DFT (r2SCAN) run on PtAlGe (F-43m) finished: per-atom electron population of the occupied Pt(5d) states = 9.0, band center ε_5d − E_F of occupied Pt states = -4.33 eV, per-atom electron population of the occupied Al(3p) states = 1.9, band center ε_3p − E_F of occupied Al states = -4.49 eV, per-atom electron population of the occupied Ge(4s) states = 1.4, band center ε_4s − E_F of occupied Ge states = -8.83 eV